First-principles data

| compound | space group | system | functional | result |
|---|---|---|---|---|
| nickel (Ni) | - | (001) surface plane, 10.5 Å film | DFT (LDA) | mean density of states in a window of roughly ±0.2 eV centred on EF 1.812 states/eV per atom; spin polarisation in the vicinity of the Fermi level -79.08 %; maximum atom-resolved spin moment 0.729 μB |
| 2H-niobium disulfide | P63/mmc | freestanding sheet, 2 layers | DFT (LDA) | mean density of states in a window of roughly ±0.2 eV centred on EF 0.854 states/eV per atom |
| PtPd | I41/amd | - | DFT-PBE | mean density of states in a window of roughly ±0.2 eV centred on EF 2.003 states/eV per atom; average vF 2.625 10⁵ m/s |
| vanadium dioxide (VO2) | - | slab cut parallel to the (100) plane, about 11 Å thick, with S for the outermost O | DFT-PBEsol | mean density of states in a window of roughly ±0.2 eV centred on EF 0.486 states/eV per atom; spin polarisation in the vicinity of the Fermi level 69.34 %; maximum atom-resolved spin moment 0.983 μB |